We ran HSE06 hybrid DFT on Sc3CuAl2 (P4/mmm, #123) and found that its elastic stiffness coefficient c33 is 110.7 GPa, its elastic stiffness coefficient c44 is 81.48 GPa, its νH is 0.240, its longitudinal sound velocity vl (polycrystalline) is 6.425 km s⁻¹, its transverse wave speed cT in a polycrystalline solid is 3.757 km s⁻¹ and its θD from elastic constants is 466.9 K.